Calculated properties

interstitial O at the Σ5 (210)[001] symmetric tilt grain boundary in rock-salt TiN, most stable solute configuration, Γ = 1/0.80 atoms/nm² / r2SCAN / nearest Ti neighbor distance of the O solute 1.78 Å / net Bader charge of the O solute -1.15 e / Voronoi cell volume of the O solute 14.1 Å³